Q: What does HISS give for the (110) surface of Ga2GeSe [I-42d] (4.0 Å film)?
A: The ionization potential (IP) is 5.72 eV.

Task: estimate the PBEsol result for Vac_P^{0} in Ga6P2As3Sb [Pmm2] (24-atom cell, from the pure elements).
Answer: E_f 2.91 eV

Task: estimate the r2SCAN result for the (110) surface of Pd2In [C2/m] (11.1 Å film).
Answer: near-Fermi-level density of states (DOS, window half-width ≈ 0.2 eV) 0.364 states/eV per atom

Q: What does PBEsol give for the (110) surface of RhGa4 [P-421c] (10.5 Å film)?
A: The work function φ is 4.45 eV.

Task: estimate the PBEsol result for Sn_Se in wurtzite ZnSe [P63mc] (1 in 18) (remark: doubtful).
Answer: net spin magnetization integrated over the cell 0.205 μB and maximum site-projected spin moment 0.034 μB

Task: estimate the vdW-DF-cx result for Br substituting for Te in Y5Ni2Te [Fmmm] (1 in 4) (remark: doubtful: it includes the strain energy of another functional's geometry).
Answer: energy of substitution 0.31 eV

Task: estimate the r2SCAN result for a neutral As vacancy (site 1 of 4) in InGa6P3As4 [P1] (28-atom cell).
Answer: avg. 1NN radial relaxation around the defect (+ outward, − inward) -0.186 Å and greatest distance moved by any host atom 0.789 Å

Q: What does r2SCAN give for SbTeSe [P-1] (remark: doubtful)?
A: The calculated energy band gap is 0.26 eV.

Task: estimate the r2SCAN+SOC result for Sn substituting for Ga in Y2ScGa2 [P4/mbm] (1 in 12).
Answer: near-Fermi-level density of states (DOS, window half-width ≈ 0.4 eV) 0.806 states/eV per atom

Task: estimate the r2SCAN result for a thin (100)-oriented layer of BaCuGe3 (about 9 Å thick (on the ordered crystal's own axes), with Ag for the outermost Cu).
Answer: work function φ 3.56 eV

Q: What does MACE-MPA-0 (machine-learned potential) give for Si_O (site 3 of 3) in SrTa4O11 [P6322] (1 in 22)?
A: The energy of substitution is 7.64 eV.

Task: estimate the PBEsol result for HgGa2Te2Se2 [P1].
Answer: K_0 33 GPa

Q: What does HISS give for LaCoGe2 [Cmcm]?
A: The calculated energy band gap is 0.00 eV.

Task: estimate the r2SCAN+D3(BJ)-ATM result for Vac_Na^{0} in NaTaN2 [I-42d] (32-atom cell).
Answer: net spin magnetization integrated over the cell 1 μB and maximum site-projected spin moment 0.142 μB

Q: What does HSE06 give for the (110) surface of WIr2Ga [P4/mmm] (6.0 Å film)?
A: The near-Fermi-level density of states (DOS, window half-width ≈ 0.2 eV) is 0.621 states/eV per atom.

Q: What does r2SCAN give for Zr3CuP [Cmcm]?
A: The ΔE_f is -0.67 eV atom⁻¹.